First-principles data

## gaseous Ga(OH)(Me-amd)2⁺, doublet, cation of: bis(N,N'-dimethylacetamidinato)(hydroxo)gallium
ωB97X-D3(BJ) results
Hirshfeld partial charge on gallium: 0.56 e
Hirshfeld charge of the hydroxo ligand: -0.25 e
least positive Hirshfeld charge on one N,N'-dimethylacetamidinato ligand: 0.06 e
most positive Hirshfeld charge on one N,N'-dimethylacetamidinato ligand: 0.62 e
net Hirshfeld spin population at the Ga site: 0.01
integrated spin density on the OH ligand (Hirshfeld partitioning): 0.01